Calculated properties

According to r2SCAN meta-GGA, the (103) face of Ti-V-Ru compound Ti$_2$V$_2$Ru (I4/mmm) (V termination above Ti) has an outer atoms move out from slab middle (V) of -0.22 Å.
At the r2SCAN meta-GGA level, the (001) face of Ba$_2$Ca$_2$Ni$_3$C$_5$ (barium calcium nickel carbide) (C2/m) (Ba termination above C) shows a tensile surface stress averaged over directions of 0.3 N/m.
At the r2SCAN meta-GGA level, the (110) face of Ga1 La1 O1 Se2 (Pca2$_1$) (LaSe termination above Ga) shows an outer atoms move out from slab middle (Se) of 0.46 Å and an outer atoms move out from slab middle (La) of -0.53 Å.
According to r²SCAN+rVV10, the (110) surface of Ag2GaAlTe4 (I-4) (ending in Te over AgAl and, on the other side, ending in Te over AgGa) has a mean surface energy of 0.42 J/m² and a mean tensile surface stress averaged over directions of 0.7 N/m.